compound; space group; functional; remark; enthalpy of mixing ΔH_mix from the I-42m end members Hg2GeTe4 and Cd2GeTe4 [meV per atom]
CdHgGeTe4; C2; LC-ωPBE; doubtful: it includes the strain energy of another functional's geometry; 0.758